Computed values

HSE06 gives ZrCo3Ge2Si2 (space group Pm) (remark: doubtful: it relaxed to a cell whose proportions differ from the given one's by over 8%) a θD^el of 386.6 K.

PBEsol gives PbSbAsO₆ (space group No. 149) a θD^el of 381.0 K.

HSE06 predicts that Ti₃SiGe (space group No. 63) has a θD^el of 464.7 K.

PBEsol gives YCa₃Te₄ (space group No. 65) a θD^el of 251.6 K.